shandite-type Ni3Sn2S2 [R-3m, #166], (0001) in-plane biaxial strain of +0.75% by PBEsol → density of states within about 0.2 eV of the Fermi level 0.500 states/eV per atom, energy relative to the unstrained cell 0.758 meV/atom, mean in-plane stress, positive in tension 1.026 GPa
RhAgCu2 [P3m1, #156] by PBEsol → density of states within about 0.2 eV of the Fermi level 0.736 states/eV per atom, mean Fermi velocity 4.295 10⁵ m/s, shear modulus (Hill average) 60.82 GPa, Young's modulus (Hill average) 163.7 GPa, elastic constant C11 285.6 GPa, elastic constant C12 151.8 GPa
WNbC [R3m] by PBEsol → density of states within about 0.2 eV of the Fermi level 0.590 states/eV per atom, mean Fermi velocity 5.062 10⁵ m/s, shear modulus (Hill average) 82.20 GPa, Young's modulus (Hill average) 224.2 GPa, elastic constant C11 462.6 GPa, elastic constant C12 145.1 GPa
Ta3Ru2W [P4/mmm, #123] by PBEsol → density of states within about 0.2 eV of the Fermi level 0.648 states/eV per atom, shear modulus (Hill average) 93.74 GPa, Young's modulus (Hill average) 251.9 GPa, elastic constant C11 375.4 GPa, elastic constant C12 246.4 GPa, elastic constant C13 187.3 GPa